Computed values

GFN1-xTB (tight binding) run on W2MoS5Se, 2D slab, +0.5% uniaxial strain along a shortest lattice vector finished: strain energy Es = 0.235 meV/atom, σ2D (uniaxial, tensile positive) = 0.492 N/m